Computed values

[PBEsol] InGaN2 (R-3m), +3% uniaxial strain along [0001]: polycrystalline transverse sound velocity = 3.295 km s⁻¹, Debye temperature (elastic) = 490.4 K
[PET-OMAD-S (machine-learned potential)] CaMg₂C₃N₆ (C2/m, no. 12): polycrystalline transverse sound velocity = 3.421 km s⁻¹, Debye temperature (elastic) = 502.5 K
[PBEsol] SrCaZnN₂ (Cmcm, no. 63): polycrystalline transverse sound velocity = 3.085 km s⁻¹, Debye temperature (elastic) = 396.1 K
[PBEsol] α-alane (aluminium hydride), ε_biax = +0.75% in the (0001) plane: polycrystalline transverse sound velocity = 5.470 km s⁻¹, Debye temperature (elastic) = 881.4 K
[PBEsol] Ca₃PbTe₄ (Pm3̄m, no. 221): polycrystalline transverse sound velocity = 2.101 km s⁻¹, Debye temperature (elastic) = 218.8 K
[PBEsol] MgGeN2 (R-3m), +0.8% uniaxial strain along [0001]: polycrystalline transverse sound velocity = 5.242 km s⁻¹, Debye temperature (elastic) = 811.9 K
[PBEsol] SrPd (Cmcm, no. 63): polycrystalline transverse sound velocity = 1.835 km s⁻¹, Debye temperature (elastic) = 205.3 K
[PET-OMAD-S (machine-learned potential)] ordered LaAs₀.₂₅P₀.₇₅ (Pm3̄m, no. 221): polycrystalline transverse sound velocity = 1.802 km s⁻¹, Debye temperature (elastic) = 200.3 K
[PBEsol] MgPb₃Se₄ (Pm3̄m, no. 221): polycrystalline transverse sound velocity = 2.045 km s⁻¹, Debye temperature (elastic) = 226.1 K
[PBEsol] InAl₂As₂Sb (I4̄m2, no. 119): polycrystalline transverse sound velocity = 2.611 km s⁻¹, Debye temperature (elastic) = 289.8 K
[PET-OMAD-S (machine-learned potential)] ordered Li₂Te₀.₇₅S₀.₂₅ (Pm3̄m, no. 221): polycrystalline transverse sound velocity = 2.454 km s⁻¹, Debye temperature (elastic) = 296.0 K
[PBEsol] CuAu-ordered Al₀.₅Ga₀.₅As: polycrystalline transverse sound velocity = 3.029 km s⁻¹, Debye temperature (elastic) = 353.1 K
[PBEsol] Zr3TiO8 (C222): polycrystalline transverse sound velocity = 2.981 km s⁻¹, Debye temperature (elastic) = 421.9 K
[PET-OMAD-S (machine-learned potential)] ordered K₀.₅Na₁.₅O (Pn3̄m, no. 224): polycrystalline transverse sound velocity = 2.036 km s⁻¹, Debye temperature (elastic) = 270.4 K
[PBEsol] M'-yttrium tantalate: polycrystalline transverse sound velocity = 3.122 km s⁻¹, Debye temperature (elastic) = 451.8 K
[PET-OMAD-S (machine-learned potential)] Cu₃AlRh₂O₆ (C2/m, no. 12): polycrystalline transverse sound velocity = 2.931 km s⁻¹, Debye temperature (elastic) = 441.8 K
[PBEsol] YLuV2O8 (I-4m2): polycrystalline transverse sound velocity = 3.158 km s⁻¹, Debye temperature (elastic) = 449.6 K
[PBEsol] GaBP₂ (P4̄m2, no. 115), ε_biax = +2% in the (001) plane: polycrystalline transverse sound velocity = 4.650 km s⁻¹, Debye temperature (elastic) = 607.5 K
[PET-OMAD-S (machine-learned potential)] ScInSi₂O₇ (C2, no. 5): polycrystalline transverse sound velocity = 3.936 km s⁻¹, Debye temperature (elastic) = 576.8 K
[PBEsol] 4H-zinc(II) sulfide, starting from the P63mc structure: polycrystalline transverse sound velocity = 2.861 km s⁻¹, Debye temperature (elastic) = 355.4 K; vs experiment: ZnS (phase not stated): Debye temperature = 315 K (calorimetric, limit T to 0 K); ZnS (sphalerite, F-43m): transverse speed of sound = 2.56 km/s (mean value for mineral)
[PBEsol] K₄IF₃ (Pm3̄m, no. 221): polycrystalline transverse sound velocity = 2.046 km s⁻¹, Debye temperature (elastic) = 222.8 K
[PBEsol] Ga₂AlBN₄ (P4̄2m, no. 111), ε_biax = +1.5% in the (001) plane: polycrystalline transverse sound velocity = 5.253 km s⁻¹, Debye temperature (elastic) = 811.9 K
[PBEsol] HfSiC₂ (P3m1, no. 156), ε_biax = +1.6% in the (0001) plane: polycrystalline transverse sound velocity = 2.943 km s⁻¹, Debye temperature (elastic) = 415.3 K
[PBEsol] ordered Sr₀.₂₅Ca₀.₇₅F₂ (Pm3̄m, no. 221): polycrystalline transverse sound velocity = 3.316 km s⁻¹, Debye temperature (elastic) = 457.6 K